According to r²SCAN, Hf5Mn4Fe [P4/mmm, No. 123] has a computed bandgap of 0.00 eV.
At the r²SCAN level, the Nb3Ir4Zn(110) surface [P4/mmm, No. 123] (film 8.1 angstroms in thickness) shows a surface energy σ of 2.68 J/m².
At the r²SCAN level, neutral Ru on the Mo site (RuMo) (next to 8 Mo) in Mo8Ru [I4/mmm, No. 139] (in the ruthenium-rich limit, using a cell of 27 atoms) shows an E_f of 0.73 eV.
At the BLYP level, the NbMo2(110) surface [I4/mmm, No. 139] (film 11.2 angstroms in thickness) shows a computed bandgap of 0.00 eV.
According to HSE06, the (010) surface of Y6PSe3S2 [C2/m] (5.9 Å film) has a computed bandgap of 0.00 eV.
According to r²SCAN, Fe5O8 [C2/m] has an a of 10.10 Å, a b lattice parameter of 5.532 Å, a cell parameter along the c axis of 4.879 Å, a mass density of 5.228 g/cm^3, a mean nearest-neighbour distance of 1.900 Å and a conventional unit cell angle β of 108.4 degrees.
At the GW (G₀W₀@PBE) level, Zn2Ge3O8 [C2/m, No. 12] shows a computed bandgap of 4.28 eV.
At the LDA level, Zr replacing I (ZrI) in KIO2F2 [Pca21, No. 29] (1 in every 4 substituted) (remark: doubtful) shows a M_tot per cell of 0.334 μ_B and a maximum site-projected spin moment of 0.103 μ_B.